Computed values

compound  case  method  remark  ionization energy shift with respect to the bare film (referenced to the bulk band edge, average of both faces) [eV]
free-standing (011) slab of polar orthorhombic (Pca21) HfO<sub>2</sub> with 8 cation layers  polarization along c, 1 OH⁻ adsorbed on the positive surface and 1 H⁺ on the negative surface per 37 Å² cell  one-shot HSE06 on r²SCAN+rVV10 orbitals and geometries  not checked against measurements; the bare film is only metastable; sensitive to the arrangement of H  0.48
slab model of the tetragonal Hf<sub>0.5</sub>Zr<sub>0.5</sub>O<sub>2</sub> (101) surface (P42/nmc, free-standing, 5 cation layers)  indices based on a 3.6 × 3.6 × 5.2 Å unit cell, layered Hf/Zr ordering, 3 adsorbed HCl per face, 45 Å² surface cell  one-shot HSE06 on r²SCAN+rVV10 orbitals and geometries  not checked against measurements; the bare film is only metastable; it may have no barrier to the lower form; sensitive to the arrangement of H; only metastable  0.86
free-standing (101) slab of polar orthorhombic (Pca21) ZrO<sub>2</sub> with 8 cation layers  polar axis c, 1 O²⁻ added on the positive face and 1 O²⁻ removed from the negative face per 37 Å² cell  r²SCAN+rVV10  not checked against measurements; the bare film is only metastable  -0.64